First-principles data

monoclinic hafnium oxide (P2₁/c, No. 14), C_{O}–V_{O} center, charge -1, spin 1/2, on the O site with 4 Hf at a mean 2.20 Å and the O site with 3 Hf at a mean 2.08 Å, about C1 symmetry, nucleus: Hf with 6 O at 2.09 to 2.29 Å and 1 C at 2.17 Å, 6.12 Å from the atom with the most spin by HSE06 (remark: hardly checked against measurements for such a metal; the orbital term is left out, and may be large; the isotropic part lacks core polarization) → isotropic ¹⁷⁷Hf hyperfine coupling a 28.3 MHz, axial ¹⁷⁷Hf hyperfine coupling b (A∥ = a + 2b) 1.34 MHz